Task: estimate the GFN1-xTB (tight binding) result for SnSi4CGe4 (I-4m2, #119) (sheared by +6.75% between the [110] and [001] axes).
Answer: DOS within ~0.2 eV of E_F 0.091 states/eV per atom, E_strain 11.80 meV/atom and τ 2.574 GPa

Task: estimate the rSCAN result for HfZr (P-6m2, #187).
Answer: DOS within ~0.2 eV of E_F 0.782 states/eV per atom and mean carrier speed at the Fermi energy 3.667 10⁵ m/s